{"compound": "AsBrPt", "space_group": "P3m1", "system": "2D slab, 2L", "method": "PBE+D3(BJ)", "mean nearest-neighbour distance [Å]": 2.547, "z_max − z_min of the atomic positions [Å]": 9.063, "average layer-to-layer distance [Å]": 6.009}
{"compound": "PtPdAuIn", "space_group": "Pmm2", "system": "(110) surface, 4.8 Å film", "method": "PBE", "mean nearest-neighbour distance [Å]": 2.811, "film thickness measured between the outermost atomic centers [Å]": 2.745, "shortest interatomic distance [Å]": 2.802}
{"compound": "Ba2O3Zn (0 0 1)", "space_group": "C2/c", "system": "6.2 Å thick layer", "method": "PBEsol", "mean nearest-neighbour distance [Å]": 2.133, "film thickness measured between the outermost atomic centers [Å]": 4.979, "shortest interatomic distance [Å]": 1.923}
{"compound": "TiCrSb2", "system": "(10-10) film, about 14 Å thick, with P for the outermost Sb", "method": "PBEsol", "mean nearest-neighbour distance [Å]": 2.615, "z_max − z_min of the atomic positions [Å]": 11.73, "separation between a replacement atom and the closest atom in the rest of the thin film [Å]": 2.448}
{"compound": "PdPtSi (1 0 0)", "space_group": "I-4m2", "system": "4.1 Å thick layer", "method": "PBE", "mean nearest-neighbour distance [Å]": 2.420, "film thickness measured between the outermost atomic centers [Å]": 2.178, "shortest interatomic distance [Å]": 2.399}
{"compound": "AlGa3N2P2 (0 1 0)", "space_group": "Cm", "system": "3.5 Å thick layer", "method": "r2SCAN", "mean nearest-neighbour distance [Å]": 1.947, "film thickness measured between the outermost atomic centers [Å]": 3.167, "shortest interatomic distance [Å]": 1.803}
{"compound": "SnPb2SiCGe3", "space_group": "Amm2", "system": "(010) surface, 16.6 Å film", "method": "PBEsol", "mean nearest-neighbour distance [Å]": 2.352, "film thickness measured between the outermost atomic centers [Å]": 17.42, "shortest interatomic distance [Å]": 2.245}
{"compound": "alpha-Ca (1 1 0)", "system": "5.8 Å thick layer", "method": "PBEsol", "mean nearest-neighbour distance [Å]": 3.727, "film thickness measured between the outermost atomic centers [Å]": 3.687, "shortest interatomic distance [Å]": 3.687}